clean RuAl(110) surface, intact adsorbed Si(OEt)4, coverage 1.00 per nm² / r2SCAN on r2SCAN+rVV10 geometries (remark: at best metastable, as a reacted form is lower) / work function with the adsorbate: 3.56 eV
monoclinic HfO2(-111) with hydroxyl coverages of 2.3 OH/nm² (terminal) and 2.3 OH/nm² (bridging), reaction O-H* + ZnEt2 → O-ZnEt* + C2H6 (first ligand exchange), 1.31 nm² cell / r2SCAN+rVV10 / Bader charge of the reacting Zn atom at the transition state: 1.02 e / Bader charge of the reacting C atom at the transition state: -0.38 e
shorted FeCAP made of (111)-oriented Pca21 Hf0.5Zr0.5O2 and Ru(0001) electrodes, 6 cation planes thick, ordered alloy, hcp Ru strained to fit the film, abrupt single-domain model, polarization counted from cubic fluorite, polarized from bottom to top, with one O vacancy just above cation plane 1 from the bottom (by its place in the cubic fluorite), on a site that is threefold in the bulk, one per 45 Å², neutral cell, planes counted from the interface that the polarization points away from / r2SCAN+rVV10 (remark: not checked against measurements) / density of states at the Fermi level in cation plane 1: 0.15 per eV per cation / density of states at the Fermi level in cation plane 2: 0.0061 per eV per cation / density of states at the Fermi level in cation plane 3: 0.00027 per eV per cation / density of states at the Fermi level in cation plane 4: 0.00036 per eV per cation / density of states at the Fermi level in cation plane 5: 0.0065 per eV per cation / density of states at the Fermi level in cation plane 6: 0.13 per eV per cation
diamond cubic Si (space group Fd-3m), interstitial Hf, charge +1, spin 3/2, about Td symmetry, nucleus: Si with 4 Si at 2.36 Å, 8.06 Å from the atom with the most spin, mean of 24 alike / r2SCAN on HSE06 geometries / net spin on the atom (in its Voronoi cell): 0.005 electrons
β-trisilicon tetranitride (space group P6_3/m), Si-on-N antisite, charge 0, spin 1/2, on the N site with 3 Si at a mean 1.73 Å, about C3h symmetry, nucleus: Si with 3 N at 1.72 to 1.73 Å and 1 Si at 2.12 Å, 2.12 Å from the atom with the most spin, mean of 3 alike / PBEsol on HSE06 geometries (remark: this charge is never the stable one) / net spin on the atom (in its Voronoi cell): 0.032 electrons
reaction TaBr* + H* → Ta* + HBr* on N-terminated ε-TaN(10-11) / harmonic transition-state theory on RPBE//rev-vdW-DF2 (remark: a much lower path may exist; no saddle, and the path may rise further) / log10 of the forward rate constant in s⁻¹ (200 °C, per site at unit coverages): -27.6 / log10 of the forward rate constant in s⁻¹ (300 °C, per site at unit coverages): -20.3 / log10 of the forward rate constant in s⁻¹ (400 °C, per site at unit coverages): -15.1 / log10 of the backward rate constant in s⁻¹ (300 °C, per site at unit coverages): 8.2
Be-doped wurtzite Al0.75Sc0.25N with 12.5% cation substitution and compensating N vacancies on 4.17% of N sites, stress-free, one quasi-random Al30Sc12Be6N46 cell / DFT-LDA (remark: not checked against measurements) / lattice constant a: 3.186 Å / lattice constant c: 4.888 Å
O vacancy with added 2 F near the interface of Si4O5N2 on Si(001), 0.3 Å into the amorphous Si4O5N2 from interface 1 / hybrid DFT (HSE06) (remark: one site in one model; not checked against measurements) / binding energy (positive if bound) relative to 2 separate atoms of interstitial F 4.7 Å into the amorphous Si4O5N2 (Fermi level at the VBM of Si): 3.94 eV / binding energy (positive if bound) relative to 2 separate atoms of interstitial F 4.7 Å into the amorphous Si4O5N2 (Fermi level at mid-gap of Si): 2.81 eV / binding energy (positive if bound) relative to 2 separate atoms of interstitial F 4.7 Å into the amorphous Si4O5N2 (Fermi level at the CBM of Si): 1.68 eV
HCOOH adsorbed on bare Rh(111), coverage 1.01 per nm², reacted: split into CHO2 (on Rh) and H (on Rh), 1 C-H bond opened / rev-vdW-DF2 (remark: the same calculation in r2SCAN+rVV10 missed its lab check; other products may be lower) / reactive adsorption energy from the gas (negative if exothermic): -1.21 eV
one Zn atom on free-standing monolayer 1H-MoS2 with Re in place of one Mo, where it lands / r2SCAN+rVV10 / Bader charge of Zn: 0.09 e / shortest Zn-S distance: 3.28 Å
P42/nmc tetragonal Hf0.5Zr0.5O2, Sc on 6.25% of cation sites, compensating O vacancies on 1.56% of O sites, clamped to the polar phase's (111) plane at +3% biaxial strain, in its own lowest orientation, one quasi-random Hf15Zr15Sc2O63 cell / DFT (r2SCAN) (remark: the same calculation in r2SCAN+rVV10 missed its lab check; the tetragonal cell is distorted, and is tetragonal only on average) / mean static permittivity (at fixed strain): 26.9 / static permittivity normal to the film (at fixed strain, with its fourfold axis at about 55° to the film's normal): 23.2 / lowest principal static permittivity (at fixed strain): 18.7 / middle principal static permittivity (at fixed strain): 25.7 / highest principal static permittivity (at fixed strain): 36.2
α-AlF3(01-12) at its fivefold-coordinated site, reaction Al* + F* + H2(g) → AlH* + HF(g) at a top Al atom (originally bonded to 5 F), 1.92 nm² cell / rev-vdW-DF2//r2SCAN+rVV10 (remark: not checked against measurements; a state may be metastable) / reaction energy of the ligand's uptake: 2.15 eV
phosphorus-doped oxide (PSG) with 1 P per 8 Si (Si32P4O74 cell), one HF molecule, at one cell's bottleneck, centred 2.12 Å from the nearest atom of the undisturbed glass, closest contact H to O 1.96 Å / transition-state theory on r2SCAN+rVV10 (remark: not checked against measurements; the glass is a bond-switching model; a lower path may be missing; uncertain by an order of magnitude or more; a real film may be far more permeable) / log10 of the permeability in mol/(m s Pa) (that cell's, dilute gas, 200 °C): -13.9 / log10 of the permeability in mol/(m s Pa) (that cell's, dilute gas, 400 °C): -14.0 / log10 of the permeability in mol/(m s Pa) (that cell's, dilute gas, 900 °C): -14.1
ZnInGaO4 (IGZO) (space group R3m), W dopant on a Zn site, ordered model, charge +4, no free-carrier scattering, 1e20 defects/cm³, averaged over directions / r2SCAN + T-matrix and Boltzmann transport (remark: this method missed its lab check on dopants that give free carriers; the defect's scattering is probably a little low; the real, disordered material conducts heat much less well; probably a little high, from the phonon mesh) / reduction of the lattice thermal conductivity at 300 K: 39 % / added thermal resistivity at 300 K: 26 m K/kW
BH3⁺ + BH3 + 2e⁻ channel in electron ionization of gaseous B2H6 / B2GP-PLYP-D3(BJ)//ωB97X-D3(BJ) (remark: not checked against measurements) / thermochemical threshold energy at 0 K: 13.38 eV
bare Ru(0001), reaction Ru(tmm)(CO)3 → Ru(tmm)(CO)2* + CO* (Ru(tmm)(CO)3 = tricarbonyl(trimethylenemethane)ruthenium) at a full inhibitor layer of trimethylamine (bound by NMe3 → C3H8N* + ½ H2; 3.2 per nm²), 1.57 nm² cell / r2SCAN+rVV10 (remark: not checked against measurements; other bonds change too; the inhibitors move aside, over an unknown barrier; the top may be a constrained point on the way into the layer) / transition-state energy (relative to the separated reactants): 0.64 eV / shift of the transition-state energy by the inhibitor (inhibited less uninhibited surface, each at its best site): 4.58 eV
amorphous mixed oxide of indium, gallium and zinc in the atomic proportions 3:1:2, O atom (bonded to 1 In, 1 Ga and 1 Zn; 2.76 Å from the defect) at an O vacancy holding two H (charge 0; as two H on metals; the missing O was bonded to 4 In; nearest metals In at 1.9 Å, In at 2.2 Å, In at 2.4 Å, In at 2.4 Å and Ga at 3.4 Å) / DFT (r2SCAN) (remark: not checked against measurements; a learned potential made the glass; with the core hole its sign may differ) / initial-state O 1s binding-energy shift (relative to its element's mean in the defect-free film): -0.28 eV / initial-state O 1s binding-energy shift (relative to the same atom without the defect): -0.13 eV
glassy AlN, one Ne atom, at one cell's bottleneck, in a ring of 4 Al and 4 N atoms, centred 1.66 Å from the nearest atom of the undisturbed glass, closest contact Ne to Al 2.02 Å / r2SCAN+rVV10 (remark: not checked against measurements; a learned potential made the glass; bonds of the glass change) / barrier to permeation (highest point of the easiest path through the glass, relative to the free gas): 4.11 eV / barrier to diffusion (highest point of the easiest path through the glass, relative to the lowest site): 3.49 eV / zero-point correction to the barrier to permeation: 0.05 eV
gas-phase reaction ReCp(CO)2(PEt3) → ReCp(CO)2 + PEt3 / PBE0-D3(BJ) / Re-P distance to the leaving ligand in the reactant: 2.323 Å / total Wiberg-Mayer bond order to the leaving ligand: 0.73 / relaxed force constant of the bond that breaks: 231 N/m / Bader charge on the leaving ligand in the reactant: 0.22 e / electronic dissociation energy to unrelaxed fragments: 338 kJ/mol
amorphous TiO2 surface with an OH density of 4.1 nm⁻², tetrakis(dimethylamido)hafnium adsorbed on a full inhibitor layer of 3-hexyne (bound by hexyne + H* → C6H11*; 2.7 per nm²), less one molecule per cell,, 1.46 nm² cell, gas at 10 Pa / transition-state theory on r2SCAN+rVV10 (remark: not checked against measurements; it binds more strongly between the inhibitors; one patch of a glass that a learned potential made; rates may be too high at low temperature; with estimated vibrations) / log10 of the equilibrium fractional coverage by the intact molecule, ignoring reactions (250 °C): -7.5
Si-terminated hexagonal MoSi2(10-11) with an adsorbed layer of (CH3)3CN, 1.78 nm² cell / rev-vdW-DF2 (remark: not checked against measurements) / mean formation energy per adsorbate (3.9 per nm², against CH4(g), NH3(g) and H2(g)): 2.27 eV
Ir (iridium) (space group Fm-3m), under a constant hydrostatic tension of 2 GPa, in tension along [100], other stresses relaxed, stress and strain counted from the hydrostatic state / DFT (PBEsol) (remark: past the first instability in r2SCAN) / true tensile stress (at 12.5% tensile strain): 43.9 GPa / true tensile stress (at 15% tensile strain): 47.4 GPa / true tensile stress (at 17.5% tensile strain): 49.7 GPa / true tensile stress (at 20% tensile strain): 50.9 GPa / true tensile stress (at 22.5% tensile strain): 51.4 GPa / true tensile stress (at 25% tensile strain): 51.6 GPa
zinc-blende AlAs (space group F-43m), Al on As's site, in its lowest form at each charge / DFT (r2SCAN) (remark: not checked against measurements) / transition level above valence band (+1/0): 0.54 eV / pressure coefficient of the transition level's height above the valence band (+1/0): -7 meV/GPa / pressure coefficient of the transition level's depth below the conduction band (+1/0): -13 meV/GPa
O⁻ production by DEA to gas-phase HfOBr with HfBr as the neutral fragment / r2SCAN-D4//ωB97X-D3(BJ) (remark: not checked against measurements) / thermochemical threshold energy at 0 K: 6.45 eV